First-principles data

* Y3Pt2 in R-3: r2SCAN reflectance (450 nm) 44 %, reflectance (550 nm) 55 %, reflectance (633 nm) 56 %, reflectance (650 nm) 56 %
* Zr2RhGe2 in C2/m: r2SCAN states at the Fermi level per eV per atom of its element (Zr 4d) 0.62, states at the Fermi level per eV per atom of its element (Rh 4d) 0.47, states at the Fermi level per eV per atom of its element (Ge 4s) 0.008, states at the Fermi level per eV per atom of its element (Ge 4p) 0.14
* CsMgPuS<sub>3</sub> in Cmcm: r2SCAN+rVV10 net moment 0.0 μB/atom
* La8PtSe4S3 in R-3m: r2SCAN+rVV10 reflectance (450 nm) 17 %, reflectance (550 nm) 17 %, reflectance (633 nm) 41 %, reflectance (650 nm) 44 %
* LiSrLaO3 in Pnma: r2SCAN r2SCAN gap without the coupling 3.86 eV
* NbCoRuGa in F-43m, 99Ru Mössbauer resonance: r2SCAN isomer shift against Ru metal (Ru) -0.17 mm/s, quadrupole coupling (Ru) -0.04 mm/s, field gradient Vzz (Ru) -0.53 ×10²¹ V/m², field gradient's asymmetry (Ru) 0.00
* Zr8Ru3Zn in P4/mmm: r2SCAN energy of formation -0.4 eV/atom
* Ga<sub>2</sub>Al<sub>2</sub>GeO<sub>8</sub> in C2/m: r2SCAN nearest neighbours (Al–O) 1.75 Å, nearest neighbours (Ge–O) 1.84 Å, nearest neighbours (Ga–O) 1.91 Å
* ScRuB4 in Pbam, 99Ru Mössbauer spectrum: r2SCAN isomer shift against Ru metal (Ru) -0.20 mm/s, quadrupole coupling (Ru) 0.28 mm/s, field gradient Vzz (Ru) 3.67 ×10²¹ V/m², field gradient's asymmetry (Ru) 0.73
* AgF in P-6m2: r2SCAN mean electron mass 0.40 m_e
* Cs<sub>6</sub>H<sub>5</sub>Br in C2/m: r2SCAN+rVV10 energy above hull 30 meV/atom, cohesive energy 2.05 eV/atom, density 3.56 g/cm³
* BaCa<sub>2</sub>Cu<sub>2</sub>Ge<sub>2</sub> in R-3m: r2SCAN elastic constant (C11) 98.2 GPa, elastic constant (C12) 28.8 GPa, elastic constant (C13) 26.6 GPa, elastic constant (C33) 48.1 GPa, elastic constant (C44) 25.8 GPa, elastic constant (C14) 3.7 GPa
* La2Rh4PtAs3 in P-4m2: r2SCAN states at the Fermi level 0.43 per eV per atom
* V<sub>6</sub>CoPt in Pm-3: r2SCAN electrons per atom (filled shells, V 3d) 4.0, band centre from the Fermi level (filled shells, V 3d) -1.87 eV, electrons per atom (filled shells, Co 3d) 7.8, band centre from the Fermi level (filled shells, Co 3d) -2.43 eV, electrons per atom (filled shells, Pt 5d) 8.7, band centre from the Fermi level (filled shells, Pt 5d) -5.18 eV
* TaAu4 in I4/mmm: r2SCAN (remark: metallic, and in good metals electrons carry most of the heat) bulk over shear modulus 4.76, longitudinal sound speed 3.42 km/s, transverse sound speed 1.39 km/s, mean sound speed 1.57 km/s, Debye temperature 180 K, minimum lattice thermal conductivity 0.51 W/(m K)
* Y<sub>2</sub>PdGe<sub>3</sub> in P6/mmm: r2SCAN permittivity at 633 nm (ε1) 9.3, permittivity at 633 nm (ε2) 24